First-principles data

compound, symmetry, system, method, remark, result
the aqueous cleavage of the Si-N bond of Si(NH2)3-NHSiH3 (a cluster model of silicon nitride) by water (helped by H3PO4), -, "3 further explicit waters, etchant at 1 mol/L, associative path", ωB97M-V/C-PCM//B3LYP-D4, "this method missed its lab check; in ωB97M-V/SMD it lies below a neighboring minimum, so is no barrier from that side", "relative free energy of the second transition structure (H transfer) at 25 °C, with the sum of the isolated reactants set to zero 25.0 kJ mol⁻¹; free energy of the third transition state (3 hydrogen transfers) relative to the isolated reactants at 25 °C 22.0 kJ mol⁻¹; Gibbs free energy of the fourth transition state (H transfer) relative to the separated reactants at 25 °C -29.8 kJ mol⁻¹"
ZrAl, Cmcm, Al on Zr's site, LAK + defect scattering theory, not checked against measurements, isotropic average of the dilute-limit defect resistivity per at.% 35.4 μΩ cm per at.%